{"formula": "zero-bias MIM junction of FE Hf0.5Zr0.5O2(111) (Pca2_1) with Ru(0001) on both sides", "case": "6 cation planes thick, ordered alloy, hcp Ru strained to fit the film, abrupt single-domain model, polarization counted from cubic fluorite, with W in place of the metal of the electrode's first plane at its top interface, polarized toward the top interface, planes counted from the interface that the polarization points away from", "xc": "r2SCAN+rVV10", "remark": "not checked against measurements; the film became distorted at an interface", "out-of-plane polar cation–anion displacement in cation layer 1 [Å]": 0.12, "out-of-plane polar cation–anion displacement in cation layer 2 [Å]": 0.15, "out-of-plane polar cation–anion displacement in cation layer 3 [Å]": 0.14, "out-of-plane polar cation–anion displacement in cation layer 4 [Å]": 0.14, "out-of-plane polar cation–anion displacement in cation layer 5 [Å]": 0.14, "out-of-plane polar cation–anion displacement in cation layer 6 [Å]": 0.10}
{"formula": "short-circuited Ir(001)/KNbO3(001)/Ir(001) capacitor with a tetragonal P4mm film", "case": "16-cation-plane film with NbO2 bottom and KO top terminations, fcc Ir electrodes matched to the film in-plane lattice, sharp interfaces, single domain, P pointing to the top interface after spontaneously switching from the opposite state, planes counted from the bottom interface", "xc": "r2SCAN+rVV10", "remark": "not checked against measurements", "out-of-plane polar cation–anion displacement in cation layer 1 [Å]": 0.02, "out-of-plane polar cation–anion displacement in cation layer 2 [Å]": 0.15, "out-of-plane polar cation–anion displacement in cation layer 3 [Å]": 0.14, "out-of-plane polar cation–anion displacement in cation layer 4 [Å]": 0.10, "out-of-plane polar cation–anion displacement in cation layer 5 [Å]": 0.15, "out-of-plane polar cation–anion displacement in cation layer 6 [Å]": 0.09}